[HSE06 hybrid DFT] LaYNb2O8 in C2: calculated band gap = 5.13 eV
[r2SCAN meta-GGA] WO2, (100) film, about 10 Å thick, with Se for the outermost O: calculated band gap = 0.00 eV
[DFT (PBE)] Sr3Ca5In2Bi2 in Fmm2: calculated band gap = 0.00 eV
[DFT (PBE)] ordered In0.75Al0.25N in P3m1: calculated band gap = 0.32 eV
[DFT (PBE)] K3AgCr2O8 in P-3m1: calculated band gap = 2.28 eV
[DFT (PBE)] ordered In0.8Ga0.2P in Imm2: calculated band gap = 0.94 eV; vs experimental value: In0.8Ga0.2P (alloy, F-43m): band gap 1.54 eV (single crystal, 300 K, direct, absorption)
[revPBE] ordered GeS0.5Te0.5 in Cm, (010) face, 6.1 Å film: calculated band gap = 0.96 eV
[HSE06@PBE] ZnCl2 in I-42d, (110) face, 8.3 Å film: calculated band gap = 5.19 eV
[HSE06@PBE] rutile HfO2, (100) face, 4.9 Å film: calculated band gap = 5.87 eV; vs experimental value: HfO2 (phase not stated): band gap 5.6 eV (approximate, gate dielectric)
[DFT (PBEsol)] YInN2 in I41/amd: calculated band gap = 1.30 eV
[HSE06@PBE] Ba2CaB2O6 in C2/m, (100) face, 12.6 Å film: calculated band gap = 4.46 eV
[DFT (PBEsol)] Hf2V2CN3 in C2/m: calculated band gap = 0.00 eV